Compound & Symmetry & Functional & Result \\
\hline
CaSi$_4$O$_9$ & #2 & r²SCAN & E$_{ST}$ (electron) 0.36 eV; energy of the self-trapped electron level below the conduction band edge 3.65 eV \\
Y$_6$N$_5$F & #12 & r²SCAN & atomic volume 14.7 A^3/atom \\
LiAl2TaW2N6 & Cmc21 & r²SCAN & bulk modulus 260 GPa \\
NbPt(110) & #59 & r²SCAN & WF 4.71 eV \\